{"formula": "InGaZnO4 (amorphous, quench rate = 270 K/ps)", "case": "O atom (bonded to 1 In, 2 Ga and 1 Zn; 3.04 Å from the defect) at an O vacancy (charge 0; the missing O was bonded to 1 In, 1 Ga and 1 Zn; nearest metals Ga at 1.6 Å, In at 2.4 Å, Zn at 2.5 Å, Zn at 2.8 Å and In at 3.0 Å)", "xc": "r2SCAN", "remark": "such values missed their lab check; a learned potential made the glass; it may ionize in a larger cell", "quadrupole coupling C_Q of ¹⁷O [MHz]": -2.21, "field-gradient asymmetry η": 0.76}
{"formula": "amorphous SiO2 with 4.1 OH per nm²", "case": "band of the rock of CH2 bonded to C and Si (mixed with the rock of CH3 bonded to C; one mode per cell) at the reacting site after the step O-H* + Si(nPr)Cl3 → O-Si(nPr)Cl2* + HCl, 1.5 nm² cell", "xc": "PBEsol", "remark": "not checked against measurements; one small patch, and a learned potential made the glass; the product may have lower forms; rough, from few k-points", "infrared intensity (per cell, summed over both in-plane directions) [km/mol]": 9.2}
{"formula": "F adsorbed at 11.9 nm⁻² on Ru(0001) bearing a 0.25 ML (2×2) adlayer of hcp-site O", "case": "removal of one surface atom as RuF3(g), lateral cell area of 1.01 nm²", "xc": "rev-vdW-DF2//r2SCAN+rVV10", "remark": "not checked against measurements; a rebuilt layer, which a real surface needn't reach; an upper bound", "removal energy (at the easiest site found, with any ligands taken from the surface) [eV]": 3.87}
{"formula": "polar o-phase (Pca21) HfO2 (101) film with 6 layers of metal ions and vacuum on both sides", "case": "polarized along c, with OH⁻ and H⁺ bound to the positive and negative surfaces respectively, each at a coverage of 1 per 36 Å²", "xc": "r2SCAN+rVV10", "remark": "not checked against measurements; sensitive to the arrangement of H; the k-mesh can miss a band edge", "ionisation energy (polarization's positive face) [eV]": 6.21, "ionisation energy (polarization's negative face) [eV]": 6.09, "electron affinity (polarization's positive face) [eV]": 1.79, "electron affinity (polarization's negative face) [eV]": 1.67, "theoretical band gap (counting any surface states) [eV]": 4.4}